When ScHf3N2 (P-3m1, no. 164) is calculated with r²SCAN, the interband ε2 (0.5 eV) is 24, the interband ε2 (0.75 eV) is 21, the interband ε2 (1 eV) is 18, the interband ε2 (1.25 eV) is 18, the interband ε2 (1.5 eV) is 9.1 and the interband ε2 (2 eV) is 14.
When CuAgZn5 (P4/mmm) is calculated with r²SCAN, the field gradient Vzz (Cu) is 2.06 ×10²¹ V/m², the field gradient's asymmetry (Cu) is 0.00, the quadrupole coupling size (Cu) is 10.9 MHz and the highest NQR line (Cu) is 5.47 MHz.